Simulation summary

Calculations on the neutral silicon self-interstitial in GeSi₉C₄ (Cm) (42-atom supercell) with GGA-PBEsol yield an average DOS within approximately ±0.4 eV of the Fermi level of 0.146 states/eV per atom. Calculations on CrNbS4 (P-6m2) with rVV10 (remark: doubtful: a missing or small moment may come from starting with too little spin, or none) yield an average DOS within approximately ±0.4 eV of the Fermi level of 0.496 states/eV per atom. With DFT-LDA, we obtain for germanium-site lead (site 1 of 2) in Mg6Cu16Si7-type Ni₁₆Mn₆Ge₇ (1 out of 7) an average DOS within approximately ±0.4 eV of the Fermi level of 0.693 states/eV per atom, a net spin magnetization integrated over the cell of 23.26 Bohr magnetons and a maximum local spin moment of 3.512 Bohr magnetons. Calculations on nitrogen-site oxygen (site 6 of 6) in CrMo₂Ta₃N₆ (P3m1) (O doping level: 16.7%) with r²SCAN yield an average DOS within approximately ±0.4 eV of the Fermi level of 0.461 states/eV per atom. Calculations on hafnium-site tungsten in Zr₃HfC₃N (R3m) (1 out of 4) with GGA-PBEsol yield an average DOS within approximately ±0.4 eV of the Fermi level of 0.233 states/eV per atom. Calculations on boron-site carbon (site 2 of 2) in Al₃MgB₈ (P6/mmm) (C doping level: 3.12%) with GGA-PBE yield an average DOS within approximately ±0.4 eV of the Fermi level of 0.117 states/eV per atom. With r²SCAN, we obtain for B2 AgSc (Pm3̄m) an average DOS within approximately ±0.4 eV of the Fermi level of 0.815 states/eV per atom. Calculations on InAu₃AgY (R3m) with GGA-PBEsol yield an average DOS within approximately ±0.4 eV of the Fermi level of 0.203 states/eV per atom. With PBE+D3(BJ), we obtain for Sb substituting for S (next to 3 W) in WNbS2Se2 (P3m1) (1 in 8) an average DOS within approximately ±0.4 eV of the Fermi level of 0.492 states/eV per atom. With GGA-PBE, we obtain for silicon-site antimony in WSiC₂ (P6₃mc) (1 out of 8) an average DOS within approximately ±0.4 eV of the Fermi level of 0.383 states/eV per atom. Calculations on hcp Au (P63/mmc) with GGA-PBE (remark: doubtful) yield an average DOS within approximately ±0.4 eV of the Fermi level of 0.281 states/eV per atom. With GGA-PBEsol, we obtain for zinc-blende GaBi (F-43m) an average DOS within approximately ±0.4 eV of the Fermi level of 0.128 states/eV per atom. With r²SCAN, we obtain for TaHf₄C₅ (I4/m) an average DOS within approximately ±0.4 eV of the Fermi level of 0.163 states/eV per atom. With PBE+D3(BJ), we obtain for sulfur-site arsenic (site 1 of 2) in Pt₄S₂Se₅Te (Cm) (As doping level: 25%) (remark: doubtful: the average over energy may be far from the value at the Fermi level itself, and can even change the other way) an average DOS within approximately ±0.4 eV of the Fermi level of 0.258 states/eV per atom. Calculations on InAg (P6̄m2) with LDA (VWN) yield an average DOS within approximately ±0.4 eV of the Fermi level of 0.324 states/eV per atom. Calculations on NiCo₂Si₆ (Immm) with GGA-PBE yield an average DOS within approximately ±0.4 eV of the Fermi level of 0.244 states/eV per atom.